DFT results

rhombohedral PbB<sub>2</sub>SnO<sub>6</sub> (R-3), +2% uniaxial strain along [0001]; LAK; calculated bandgap: 4.32 eV